Computed values

At the SevenNet-0 (machine-learned potential) level, Na₃SiTe₃ [C2/m, no. 12] shows an E_f of -0.70 eV/atom.

At the LDA level, C₁₀H₁₂Br₂CuN₄O₂ [P1̄, no. 2] (at a pressure of 2 GPa) shows a magnetization M of 0.03 μ_B/atom.

At the r2SCAN-L level, Hf₂CoIn intermetallic [P4/mmm, no. 123] (FM) shows a density of states within about 0.4 eV of the Fermi energy of 0.771 states/eV per atom, a spin polarisation in the vicinity of the Fermi level of 11.09 % and a maximum local spin moment of 0.980 μ_B.

At the GGA-PBEsol level, SrCu2SiSe4 [I222] shows a threshold energy for strong absorption (10 per micrometer) of 1.992 eV, a reflectance at 589 nm of 33.38 %, a refractive index n (λ = 589 nm) of 3.616, an extinction coefficient k at 589 nm of 0.637, a refractive index n (λ = 193 nm) of 1.826 and an extinction coefficient k at 193 nm of 2.269.

At the r²SCAN level, Zr₂Ti₂B₃ (zirconium titanium boride) [C2/m, no. 12] shows a mass density of 4.924 g/cm3, a mean nearest-neighbor separation of 2.281 Å, a unit-cell edge length a of 11.06 Å, a length of lattice vector b of 3.418 Å, a c-axis lattice parameter of 5.682 Å and a conventional unit cell angle β of 102.9 degrees.

According to r2SCAN+SOC, PtPdZnGa intermetallic [P4mm, no. 99] has a density of states within about 0.2 eV of the Fermi energy of 0.262 states/eV per atom and a ⟨vF⟩ of 8.715 10⁵ m/s.

At the HSE level, CoAl₆Ge₂ (cobalt aluminum germanide) [P6̄2m, no. 189] (P6̄2m ordering, 42% unlike pairs) (remark: doubtful: it includes the strain energy of another functional's geometry) shows an E_f of 0.04 eV/atom.

According to SCAN, Ca₄N₂HBr [R3̄m, no. 166] has an E_f of -1.33 eV/atom.

At the PET-OMat-S (machine-learned potential) level, Rb₂NaFeBr₆ (rubidium sodium iron bromide) [Fm3̄m, no. 225] (remark: not the ground state; without LO-TO splitting) shows an ω_max(Γ) of 175 cm-1.

According to TM, Li₂NbVS₄ (lithium niobium vanadium sulfide) [P6̄m2, no. 187] (remark: doubtful: the cell isn't fully relaxed) has an effective mass of electrons of 0.91 m₀.

In experiments on unstrained P (black phosphorus, Cmce), the band gap is 0.3 eV (bulk). At the vdW-DF2 level, P [R-3m] (+2.4% uniaxial strain along [0001], other dimensions held) shows a calculated minimum direct energy gap of 2.909 eV.

When ZnO (P63mc) is measured, the band gap is 3.2 eV (300 K). At the HSE level, ZnO (zinc oxide) [I4/m, no. 87] shows a calculated minimum direct energy gap of 2.772 eV.

At the GGA-PBEsol level, Ta₃V₄ intermetallic [I4/mmm, no. 139] shows a mass density of 11.79 g/cm3, a mean nearest-neighbor separation of 2.665 Å, a unit-cell edge length a of 3.105 Å, a c-axis lattice parameter of 21.80 Å and an avg. NN distance at the V site (8 neighbors) of 2.678 Å.

At the HSE06+D3(BJ) level, HfTiSe4 [C2] (remark: doubtful: it includes the strain energy of another functional's geometry) shows a ΔE relative to the C2/m configuration of 0.604 meV/atom.

According to PET-OMat-S (machine-learned potential), Al₄MnCu intermetallic [P4/mmm, no. 123] (remark: without LO-TO splitting) has an ω_max(Γ) of 457 cm-1.

According to r²SCAN, MnGaSn intermetallic [I4/mmm, no. 139] (ferromagnetic (110) planes stacked antiferromagnetically) has a density of states within about 0.4 eV of the Fermi energy of 0.457 states/eV per atom, a maximum local spin moment of 3.600 μ_B and a ΔE vs. FM start of 43.95 meV per Mn atom.

According to MACE-MPA-0 (machine-learned potential), Fe₅PtPdNi intermetallic [Amm2, no. 38] (biaxial ε∥ = +0.5%, (001) plane) has a V/N of 13.0 Å3/atom.

At the EAM (force field) level, TaPt6Pb [Amm2] (+1% biaxial strain in the (100) plane, other dimensions held) (remark: doubtful: it relaxed to a cell whose proportions differ from the given one's by over 8%) shows a half-trace of the in-plane stress tensor (compression negative) of 2.210 GPa.

According to LDA, Pt₃SSe₂Te₃ [P3m1, no. 156] (remark: doubtful: it includes the strain energy of another functional's geometry) has an E_f of -0.38 eV/atom.

According to rVV10, Ca₂LaAg₂Al₇ intermetallic [R3̄m, no. 166] has a density of states within about 0.4 eV of the Fermi energy of 0.415 states/eV per atom.

At the TASK level, MnFe2Al [I4/mmm] shows a maximum local spin moment of 3.799 μ_B.

According to GGA-PBEsol, SnZrO₃ (tin zirconium oxide) [Amm2, no. 38] has an E_f of -2.51 eV/atom.

At the PBEsol+DMFT level, Ti₆C₃S₂ [C2/m, no. 12] ((100) plane strained biaxially by +2%, remaining dimensions unchanged) shows a max. long-lived d moment (PM state) of 0.110 μ_B, a largest instantaneous d-shell magnetic moment of 1.561 μ_B and a quasiparticle mass enhancement of 1.148.

At the r²SCAN level, CsLi₂Cl₃ (cesium lithium chloride) [P4̄m2, no. 115] shows a B0 of 23 GPa.